IrPdP₆ (C2/m, monoclinic) / DFT (r2SCAN) / density: 6.05 g/cm³ / energy above competing phases: 73 meV/atom / cohesive energy: 4.43 eV/atom / states at Fermi level: 0.33 per eV per atom
ZrCl₂ (zirconium(II) chloride) (P6₃/mmc, hexagonal) / r²SCAN+D4 / formation energy: -2.02 eV/atom [experiment: ZrCl2 (phase not stated): formation enthalpy -124 kcal/mol]
Zr5Ga3 (P63/mcm) / r²SCAN, from the Fermi surface / mean plasma frequency: 2.15 eV
ScHf₃CN₃ (Pm3̄m, cubic) / DFT (r2SCAN) / magnetic moment: 0.00 μB/atom